Calculated properties

Crystal	Space group	Case	Method	Remark	Result
monoclinic hafnium dioxide	P2₁/c, No. 14	Lu on the Hf site neighboring Sn on the Hf site, charge +1, spin 1, about C1 symmetry, nucleus: O with 2 Hf at 2.12 to 2.21 Å and 1 Lu at 2.23 Å, with the most spin	r2SCAN on HSE06 geometries	-	oxygen-17 quadrupole coupling constant (QCC) -11.1 MHz; local spin population from Voronoi analysis 0.638 electrons
sapphire (aluminium oxide)	-	La on the Al site neighboring Si on the Al site, charge 0, spin 1/2, about C1 symmetry, nucleus: O with 1 Si at 1.72 Å and 3 Al at 1.92 to 2.09 Å, 1.72 Å from the atom with the most spin	DD-PBE0 on HSE06 geometries	this charge is never the stable one; the sign means little, as η is near 1	oxygen-17 quadrupole coupling constant (QCC) 3.09 MHz
baddeleyite (zirconium oxide)	-	Rh on the Zr site, charge +2, spin 3/2, about C1 symmetry, nucleus: O with 3 Zr at 2.06 to 2.14 Å, 5.25 Å from the atom with the most spin	r2SCAN on HSE06 geometries	a lower, rearranged state exists; the sign means little, as η is near 1	oxygen-17 quadrupole coupling constant (QCC) -0.63 MHz
wurtzite zinc(II) oxide	-	Tc on the Zn site, charge +2, spin 1/2, about Cs symmetry, nucleus: O with 1 Tc at 1.90 Å and 3 Zn at 2.05 to 2.10 Å, 1.9 Å from the atom with the most spin, mean of 2 alike	r2SCAN on HSE06 geometries	the ground state is unsure	oxygen-17 quadrupole coupling constant (QCC) 4.16 MHz; local spin population from Voronoi analysis 0.013 electrons
HfZrO4	Pc	C on O's site next to F on O's site, polar orthorhombic phase, Hf and Zr in alternate (001) planes, charge 0, spin 1/2, on the O site with 1 Hf and 2 Zr at a mean 2.11 Å and the O site with 2 Hf and 2 Zr at a mean 2.19 Å, about C1 symmetry, nucleus: O with 2 Hf at 2.07 to 2.12 Å and 1 Zr at 2.14 Å, 4.3 Å from the atom with the most spin	r2SCAN on HSE06 geometries	this charge is never the stable one	oxygen-17 quadrupole coupling constant (QCC) 1.65 MHz; local spin population from Voronoi analysis 0.020 electrons
hexagonal La2O3	P-3m1	Al on La's site next to N on O's site, charge 0, spin 1/2, on the O site with 6 La at a mean 2.73 Å, about Cs symmetry, nucleus: O with 4 La at 2.36 to 2.48 Å, 4.75 Å from the atom with the most spin	r2SCAN on HSE06 geometries	this charge is never the stable one	oxygen-17 quadrupole coupling constant (QCC) -0.57 MHz; local spin population from Voronoi analysis 0.023 electrons
beta-Ga2O3	C2/m	Br on O's site, charge +2, spin 1/2, on the O site with 3 Ga at a mean 1.91 Å, about C1 symmetry, nucleus: O with 3 Ga at 1.93 to 2.16 Å, with the most spin	r2SCAN on HSE06 geometries	this charge is never the stable one	oxygen-17 quadrupole coupling constant (QCC) -7.60 MHz; local spin population from Voronoi analysis 0.571 electrons
hafnium orthosilicate	I4₁/amd, No. 141	F on the O site neighboring N on the O site, charge -1, spin 1/2, about Cs symmetry, nucleus: O with 1 Si at 1.65 Å and 2 Hf at 2.08 to 2.25 Å, 1.65 Å from the atom with the most spin, mean of 2 alike	HSE	this charge is never the stable one; the sign means little, as η is near 1	oxygen-17 quadrupole coupling constant (QCC) 2.74 MHz; asymmetry of the EFG tensor 0.92